DFT results

Crystal & System & Functional & Remark & Result \\
\hline
bare Cu$_2$O(111) surface & ordered monolayer of the carboxylic acid C3H6O2 (R-COOH → RCOO* + H*, R = ethyl, H* on a surface anion), coverage 4.84 molecules nm⁻², 3 per surface cell & r2SCAN+rVV10 on rev-vdW-DF2 geometries & not checked against measurements; a non-stoichiometric surface may be more stable; not every molecule is bonded to the surface; protons moved, so the layer isn't quite the equation's product; includes a rearrangement of the surface & energy of reaction per attached molecule starting from the unfunctionalised substrate and the gas (negative if downhill) -1.53 eV \\
bare TiN(100) surface & ordered monolayer of the alkyne C10H18 (R-C≡CH → RCC* + ½ H2, R = octyl), coverage 4.48 molecules nm⁻², 2 per surface cell & rev-vdW-DF2 & not checked against measurements & energy of reaction per attached molecule starting from the unfunctionalised substrate and the gas (negative if downhill) -0.91 eV; area-normalized reaction energy with respect to the uncoated substrate and the vapor (negative values favorable) -4.1 eV/nm²; bare-surface work function Φ$_0$ 3.19 eV \\